Calculated properties

Calculations on the reaction IrCp(CO)* → Ir(Cp)* + CO* on Ir(211) with rev-vdW-DF2 yield an iridium-carbon distance in the activated complex (bond being broken) of 2.86 angstrom, a rigid-slab imaginary frequency at the first-order saddle point, given as a positive number of 187 1/cm, a net QTAIM charge on the adsorbate in the transition state of -0.21 e and an E_ZPE(TS) − E_ZPE(IS) of -0.03 eV.